Computed values

PBEsol run on cubic NiO, Au atom occupying a Ni lattice site, with 12.5% gold (remark: not the ground state; doubtful: the moment doesn't fit the electron count, so bands are partly filled on this k-mesh) finished: density of states within about 0.4 eV of the Fermi level = 0.664 states/eV per atom, spin polarisation near the Fermi level = -28.55 %, net spin moment of the cell = 10.25 μB, largest spin moment on one atom = 1.395 μB
PBEsol run on Co2Pt3Ni in P-3, neutral Co-on-Ni antisite, 36-atom cell finished: density of states within about 0.4 eV of the Fermi level = 1.152 states/eV per atom, spin polarisation near the Fermi level = -48.83 %, net spin moment of the cell = 32.41 μB, largest spin moment on one atom = 1.914 μB
TM run on TaNb12Sb3 in Pmmm finished: density of states within about 0.4 eV of the Fermi level = 0.766 states/eV per atom
PBEsol run on CoNi4 in I4/m, #87 finished: density of states within about 0.4 eV of the Fermi level = 1.320 states/eV per atom, spin polarisation near the Fermi level = -65.32 %, shear modulus (Hill average) = 115.3 GPa, Young's modulus (Hill average) = 297.0 GPa, elastic constant C11 = 360.0 GPa, elastic constant C12 = 153.9 GPa
r2SCAN run on LaIrNi2 in R3m, #160, Mn atom occupying an Ir lattice site, 1-in-8 replacement finished: density of states within about 0.4 eV of the Fermi level = 0.737 states/eV per atom, spin polarisation near the Fermi level = -0.88 %, net spin moment of the cell = 3.063 μB, largest spin moment on one atom = 3.575 μB
r2SCAN run on MgPtPdAu in Pmmm, #47 finished: density of states within about 0.4 eV of the Fermi level = 0.539 states/eV per atom
TASK run on Ta3MoSi2C6 in P3m1, #156, N atom occupying a C lattice site (site 5 of 6), 1-in-24 replacement finished: density of states within about 0.4 eV of the Fermi level = 0.338 states/eV per atom
r2SCAN run on Au3Cu7 in P-1 finished: density of states within about 0.4 eV of the Fermi level = 0.277 states/eV per atom
HSE06 run on Y3Rh4In7 in P-1, #2, neutral missing Rh atom (9-fold site), supercell of 28 atoms finished: density of states within about 0.4 eV of the Fermi level = 0.418 states/eV per atom
HSE06 run on Zr4BN2 in P21/m, #11, neutral missing N atom, supercell of 28 atoms finished: density of states within about 0.4 eV of the Fermi level = 0.333 states/eV per atom
HSE06 run on TiNbMo in P3m1, #156, W atom occupying a Mo lattice site, 1-in-9 replacement finished: density of states within about 0.4 eV of the Fermi level = 0.847 states/eV per atom
PBEsol run on MgTi5N6 in C2/m, #12, Zr atom occupying a Ti lattice site (site 3 of 3), 1-in-15 replacement finished: density of states within about 0.4 eV of the Fermi level = 0.307 states/eV per atom